rev-vdW-DF2 gives an ordered monolayer of the carboxylic acid C12H25NO2 (R-COOH → RCOO* + H*, R = 11-aminoundecyl, H* on a surface anion) on bare wurtzite ZnO(10-10) (4.47 molecules per nm², 3 per cell) (remark: this kind of calculation missed its lab check) a coating thickness t (highest atom of the surface before coating to highest atom of the monolayer, H ignored) of 14.6 Å.
PBE0-D3(BJ) on r2SCAN+rVV10 geometries predicts that the reaction Si-O + HCl → Si-Cl + H-O of one molecule with one Si-O bond in amorphous Al2SiO5 (at one 1.6 Å bond picked for a low transition state, with the attacked Si bonded to 4 O, and the leaving O to 1 Si and 1 Al at an angle of 115° to the bond) (remark: a learned potential made the glass; the molecule falls apart with no barrier; the attacked bond doesn't fully break) has a computed E_g(Γ) of the product cell of 6.48 eV.
r²SCAN predicts that a Zn atom (bonded to 5 O; 3.39 Å from the defect) at interstitial H (charge -1; as H on metal; nearest metals Zn at 1.6 Å, Zn at 1.8 Å, Zn at 3.0 Å, Zn at 3.0 Å and Zn at 3.2 Å) in non-crystalline Ga-Zn oxide of metal composition Ga:Zn = 1:5 (remark: not checked against measurements; a learned potential made the glass; usually not the lowest form at this charge; without the cell's charged background, about 0.2 eV higher per unit of positive charge; with the core hole its sign may differ) has an initial-state contribution to the Zn 1s binding energy shift from the average over Zn atoms in the defect-free film of -0.44 eV and an initial-state Zn 1s core-level binding energy shift relative to the same atom in the defect-free structure of -0.25 eV.
r2SCAN on HSE06 geometries gives Y_Ti–H_i in anatase titanium dioxide (charge +1, spin 1/2, about Cs symmetry, nucleus: O with 3 Ti at 1.92 to 2.00 Å, 2.67 Å from the atom with the most spin, mean of 2 alike) (remark: a lower, rearranged state exists; the sign means little, as η is near 1) a ¹⁷O C_Q of 1.05 MHz.
transition-state theory on HSE06-D3(BJ)//r2SCAN+rVV10 gives the reaction N-SiH2Me* + NH3 → N-SiHMe(NH2)* + H2 (co-reactant's ligand exchange; following N-H* + SiH3Me → N-SiH2Me* + H2; the grafted Si is bonded to one NH of the surface) on (0001) face of β-Si3N4 bearing 6.0 NH2 and 6.0 NH per 100 Å² (1.50 nm² cell) (remark: r2SCAN+rVV10 missed its lab check on barriers) a log10 of the reaction rate per free site (s⁻¹) from the gas phase at 1 Torr and 100 °C of -16.5, a log10 of the reaction rate per free site (s⁻¹) from the gas phase at 1 Torr and 200 °C of -12.7, a log10 of the reaction rate per free site (s⁻¹) from the gas phase at 1 Torr and 300 °C of -10.2, a log10 of the reaction rate per free site (s⁻¹) from the gas phase at 1 Torr and 400 °C of -8.5, a log10(k_f/s⁻¹) at 100 °C starting from the adsorbed pre-reaction complex of -9.5 and a log10(k_f/s⁻¹) at 200 °C starting from the adsorbed pre-reaction complex of -5.1.
r2SCAN+rVV10 predicts that the reaction O-H* + O-P(NMe2)2* → (O)2P(NMe2)* + HNMe2 (later ligand exchange; following O-H* + P(NMe2)3 → O-P(NMe2)2* + HNMe2; the grafted P is bonded to one O of the surface) on amorphous SiO2 with 4.1 OH per nm² (1.45 nm² cell) (remark: one patch of a glass that a learned potential made) has a vacuum-aligned highest occupied eigenvalue of the slab in the final state without any gas-phase product of -6.30 eV, a lowest unoccupied eigenvalue of the final-state slab (E_vac = 0, any gas-phase product removed) of -1.51 eV and a net change over the step in the simulation cell's out-of-plane dipole (positive outwards, initial surface to final surface, any gas-phase product removed) of -0.34 e Å.
LAK on r2SCAN geometries gives an O atom (bonded to 1 In and 3 Zn; 3.63 Å from the defect) at interstitial H (charge +1; as a hydroxyl; nearest metals Zn at 2.4 Å, Zn at 2.5 Å, In at 2.6 Å, In at 2.9 Å and Zn at 2.9 Å) in non-crystalline In-Zn oxide of metal composition In:Zn = 1:3 (remark: such values missed their lab check; a learned potential made the glass; includes a lasting rearrangement of the glass; the sign means little, as η is near 1) a ¹⁷O C_Q of 3.20 MHz.
harmonic transition-state theory on rev-vdW-DF2 predicts that the reaction Ir(C2H4)2(acac)* → Ir(C2H4)2* + acac* on Ir(211) precovered with 4.4 Al per nm² (1.82 nm² cell, acac: acetylacetonate) (remark: this method missed its lab check on clean surfaces' barriers; the barrier may be far too high, as the path may not begin at the reactant's lowest pose; no saddle was found on the path; may be too fast, as any rise to the separated fragments isn't counted) has a log10 of the fraction of gas-phase collisions with the surface that lead to reaction at 300 °C of 0.0.
optB88-vdW//rev-vdW-DF2 gives CH3NCH2 adsorbed on Si-terminated Mo5Si3(110) (remark: the same calculation in rev-vdW-DF2 missed its lab check on binding energies) an adsorption Gibbs free energy ΔG_ads(T, p) at T = 200 °C and p = 10 Pa, harmonic approximation of -0.85 eV, an adsorption Gibbs free energy ΔG_ads(T, p) at T = 300 °C and p = 10 Pa, harmonic approximation of -0.56 eV and an adsorption Gibbs free energy ΔG_ads(T, p) at T = 400 °C and p = 10 Pa, harmonic approximation of -0.27 eV.
r2SCAN+rVV10//rev-vdW-DF2 gives an adsorbed Br atom on the Si-terminated Mo3Si(110) surface precovered with 11.8 O atoms/nm² (1.35 nm² cell) (remark: the same calculation in rev-vdW-DF2 missed its lab check on clean surfaces; the surface itself rearranges; the layer has a lower arrangement that the search missed) an adsorption energy, with more negative values meaning stronger binding of -3.00 eV.
DD-PBE0 predicts that hydrogen interstitial defect in a-In-W-O, In/W = 5/1 (165-atom sample no. 5, Fermi level at the conduction band minimum, against ½H2) (remark: a learned potential made the glass; the activation energy is too high, to judge by measurements on In-Ga-Zn oxides) has an E_form,min + E_mig (long-range), charge +1 of 0.71 eV.
r²SCAN predicts that an O atom (bonded to 2 In and 2 Ga; 3.54 Å from the defect) at an O vacancy (charge +2; the missing O was bonded to 3 Ga; nearest metals Ga at 2.4 Å, Ga at 2.8 Å, Ga at 2.9 Å, Ga at 3.2 Å and Ga at 3.3 Å) in a-In–Ga–Zn–O with cation ratio In:Ga:Zn = 1:4:1 (remark: such values missed their lab check; a learned potential made the glass; includes a lasting rearrangement of the glass) has a ¹⁷O C_Q of 3.34 MHz and an asymmetry η_Q of the quadrupole coupling tensor of 0.88.
r2SCAN+rVV10 predicts that a bilayer of GaSe-type In2SSe (S-In-In-Se from the bottom) sliding from AbbA BccB to AbbA CaaC stacking (sites lettered from the bottom, anions in capitals) (remark: not checked against measurements) has a sliding barrier (out of AbbA CaaC stacking) of 18.22 meV per unit cell and a peak interlayer shear stress (out of AbbA BccB stacking) of 321 MPa.
RPBE on r2SCAN geometries predicts that antimony diffusion by exchange with a vacancy in nickel disilicide (NiSi2) (Fm-3m, no. 225) (on Si's site, paired with a vacancy of Si) (remark: not checked against measurements; an upper bound; activation energies built on it missed their lab check) has a 3D migration barrier of 1.37 eV and a highest saddle-point energy for solute jumps, relative to the most stable solute–vacancy pair of 0.92 eV.
ωB97M-V/SMD//B3LYP-D4 predicts that the aqueous cleavage of the Ga-Sb bond of GaCl2(H2O)-SbH2 (a cluster model of GaSb) by OH⁻ (3 further explicit waters, etchant at 1 mol/L, hydrolysis) (remark: this method missed its lab check; the metal has fewer neighbors than in many solids, so may react far more easily than its film; the metal may hold too few waters; ωB97M-V's barriers on metals are below measured ones) has a largest free energy barrier at 25 °C measured from the reactants or any preceding minimum of 99.0 kJ/mol and a lg(k/s⁻¹) per bond from Eyring theory at 25 °C and c(etchant) = 1 mol/L of -4.6.
r2SCAN ΔSCF on r2SCAN+rVV10 geometries gives a Zr atom (bonded to 4 Cl, and to 5 Cu of the surface) of intact adsorbed ZrCl4 on clean Cu(100) surface (coverage 0.99 per nm²) (remark: its lab check passed, but had no case like this; its calibration, in a metal, may not carry over; less sure for a transition metal in a compound) a Zr 3d5/2 core-level binding energy relative to E_F (calibrated against one experimental peak) of 180.55 eV.
G0W0@ωB97X-D3(BJ)//ωB97X-D3(BJ) predicts that gaseous MoOCl(OiPr) (name: chloro(isopropoxo)oxomolybdenum) (remark: not checked against measurements) has a vertical ionization energy from occupied level 1 (counted from the HOMO, degenerate levels as one) of 8.5 eV, a vertical ionization energy from occupied level 2 (counted from the HOMO, degenerate levels as one) of 9.1 eV, a vertical ionization energy from occupied level 3 (counted from the HOMO, degenerate levels as one) of 11.2 eV, a vertical ionization energy from occupied level 4 (counted from the HOMO, degenerate levels as one) of 11.2 eV, a vertical ionization energy from occupied level 5 (counted from the HOMO, degenerate levels as one) of 11.5 eV and a vertical ionization energy from occupied level 6 (counted from the HOMO, degenerate levels as one) of 11.5 eV.
rev-vdW-DF2 predicts that the reaction Ti(N(CH3)2)2Cl2(g) + 8 SiH2I2(g) → TiSi2(s) + 4 SiI4(g) + 2 CH3NCH2(g) + 2 SiH3Cl(g) + 6 H2(g) (remark: this method missed its lab check, putting depositions too far uphill) has a reaction energy (electronic) of 2.60 eV, a Gibbs free energy of reaction at 200 °C and 1 bar partial pressure of each gas of -0.08 eV, a Gibbs free energy of reaction at 300 °C and 1 bar partial pressure of each gas of -0.53 eV and a Gibbs free energy of reaction at 400 °C and 1 bar partial pressure of each gas of -1.00 eV.
r²SCAN gives the F-43m GaSb host with oxygen incorporated at 3.12% of the antimony lattice positions (5.5×10²⁰ cm⁻³) (periodic array of neutral dopants, at the undoped r2SCAN+rVV10 lattice, site symmetry 3m, no spin-orbit coupling) (remark: not checked against measurements; another form is close in energy, and other methods may prefer it; its carriers are neither clearly free nor bound; the conduction band edge is ill-defined) a conduction band edge shift ΔE_c on doping (lowest split level) of -0.890 eV, a spectral weight carried by the lowest level arising from the conduction-band-edge splitting of 32 %, a conduction band edge shift ΔE_c on doping (second-lowest split level) of 0.101 eV and a spectral weight (split conduction band edge, 2nd-lowest level) of 50 %.
ωB97M-V/C-PCM//B3LYP-D4 gives the aqueous-phase HCl attack that cleaves the In–O bond of the In-silicate model cluster In(OH)2(H2O)-OSi(OH)3 (3 further explicit waters, etchant at 1 mol/L, its parts already together, a path on which the metal first binds the new group) (remark: this method missed its lab check; the change with temperature is unreliable; the metal has fewer neighbors than in many solids, so may react far more easily than its film; the metal may hold too few waters; ωB97M-V's barriers on metals are below measured ones; forms with a further bridge, which can be much lower, were left out) a log10 of the pseudo-first-order Eyring rate constant per bond in s⁻¹ at 80 °C and 1 mol/L preassociated etchant of 8.4.
binary-encounter-Bethe (BEB) theory on G0W0 levels//ωB97X-D3(BJ) predicts that gaseous AsCl2(NHtBu) (name: (tert-butylamino)dichloroarsine) (remark: not checked against measurements) has a σ_ion (total, electron impact, 70 eV) of 24.6 Å², a σ_ion (total, electron impact, 100 eV) of 23.6 Å², a σ_ion (total, electron impact, 200 eV) of 18.3 Å², a σ_ion (total, electron impact, 500 eV) of 10.6 Å² and a σ_ion (total, electron impact, 1000 eV) of 6.34 Å².
r2SCAN+rVV10 gives initially bare Ag(111), after adsorbing 4.6 S per nm² (0.86 nm² cell) (remark: a rebuilt layer, which a real surface needn't reach; from a provisional projection) an average ICOHP per intact Ag–Ag back bond before the surface is modified, for a lifted surface Ag that goes on to bind 2 added S of -0.67 eV and an average ICOHP of the intact back bonds to Ag after modification, for a lifted surface Ag atom bonded to 2 added S of -0.50 eV.
r²SCAN gives the point defect Ta_Zr in zirconium diboride (ZrB2) (P6/mmm, no. 191) a net Bader charge of tantalum of 1.46 e, an atomic magnetic moment of tantalum of 0 μ_B, a defect relaxation volume of -4.2 Å^3, a d_min(Ta-B) of 2.52 Å and a d_min(Ta-Zr) of 3.16 Å.
r²SCAN predicts that O on N's site next to S on N's site in wurtzite AlN (P63mc) (charge 0, C1 symmetry, local vibrational mode: the only one, in a phonon gap) (remark: its lab check passed, but had no case like this) has a harmonic wavenumber shift Δν on substituting ¹⁸O for ¹⁶O at the defect's oxygen site of -10.9 cm-1.
ωB97X-D3(BJ) gives the gas-phase proton-transfer reaction Rh(OH)2Cl + H2O → Rh(OH)3 + HCl a d(Rh-Cl) for the reacting bond of reactant 1 of 2.22 Å, a Rh-Cl Mayer BO (reacting bond, reactant 1) of 0.97, a q(Rh) (Hirshfeld, reactant 1) of 0.56 e, a d(H–O) of the reacting bond in the second reactant of 0.96 Å and a Mayer's bond order for the reacting hydrogen-oxygen bond in the second-listed reactant of 1.00.
r2SCAN on HSE06 geometries predicts that Fe_Ga–Li_i in gallium nitride (GaN) (charge +1, spin 5/2, about Cs symmetry, nucleus: Ga with 4 N at 1.94 to 1.95 Å, 3.19 Å from the atom with the most spin, mean of 2 alike, the higher in isotropic coupling's size of 2 such) has a ⁶⁹Ga nuclear quadrupole coupling eQV_zz/h of -2.90 MHz and a Voronoi spin population of the atom of 0.011 electrons.
harmonic transition-state theory on rev-vdW-DF2 predicts that the reaction Ni(CH2CHCH2)(Cp)* → Ni(CH2CHCH)(Cp)* + H* on Al/Ni-terminated NiAl(110) precovered with 10.7 H per nm² (0.94 nm² cell) (remark: this method missed its lab check on clean surfaces' barriers; the barrier may be too high, as the path starts above the reactants' lowest state; may be too fast, as any rise to the separated fragments isn't counted) has a lg(k_fwd/s⁻¹) at 200 °C of -0.9, a lg(k_fwd/s⁻¹) at 300 °C of 1.2, a lg(k_fwd/s⁻¹) at 400 °C of 2.8 and a decadic logarithm of the reactive sticking coefficient at 300 °C in the absence of blocking by the layer of -11.1.
HSE06 predicts that N_C–N_i in 4H-silicon carbide (in its lowest form at each charge) (remark: its two charges lie on unlike sites or axes; not checked against measurements) has a transition level ε(+/0) measured from the VBM of 0.76 eV, a pressure coefficient of ε(+1/0) − E_V of 5 meV/GPa and a pressure coefficient of the energy separation from the (+1/0) level up to the CBM of -3 meV/GPa.
r2SCAN with semicore states gives a Zn atom (bonded to 4 O at 1.92 to 2.01 Å) in non-crystalline In-Zn oxide of metal composition In:Zn = 1:1 (defect-free, quenched sample 6) (remark: such values missed their lab check; a learned potential made the glass) a ⁶⁷Zn C_Q of 20.4 MHz.
r2SCAN+rVV10 predicts that the reaction Si-C + CH3OH → Si-OCH3 + H-C of one molecule with one Si-C bond in amorphous SiBCN with 8% H (modelled as Si28B24N54C8H10) (at one 1.81 Å bond picked as typical, with the attacked Si bonded to 2 N and 2 C, and the leaving C to 2 B and 2 Si at angles of 81°, 104° and 132° to the bond, at the transition state) (remark: the glass is a bond-switching model; other bonds change too; the attacked bond doesn't fully break) has a Bader charge on the attacked Si atom of 2.98 e, a Bader charge of the leaving carbon of -2.38 e, a partial charge (Bader) on the molecule's O of -1.30 e and a q_Bader(transferred H) of 0.26 e.
HISS predicts that an O vacancy with added H near the interface of HfO2 on GaN(0001) (0.8 Å into the amorphous HfO2 from interface 1, the Ga face, (0001), of GaN against HfO2) (remark: one site in one model; shallow levels aren't counted; the passivant doesn't stay bonded at the defect; includes a wider rearrangement of the stack) has a stable charge state at the VBM of GaN of 3 e and a favored charge state under n-type-limit conditions, E_F = E_C of GaN of 1 e.
r²SCAN gives Ga-site Mn impurity at the Lomer edge dislocation with As core in gallium arsenide (GaAs) (F-43m, no. 216) (Burgers vector 1/2⟨110⟩, line along ⟨110⟩, glide plane (001), core structure: 5/7 ring, one defect per 16.0 Å of line) (remark: this method missed its lab check in Si; the clean dislocation would itself be charged; includes the potential of a charged line, which depends on the cell; the crystal between the cell's cores is strongly sheared) a dislocation binding energy of the defect with charge -1, positive if attractive of 1.03 eV.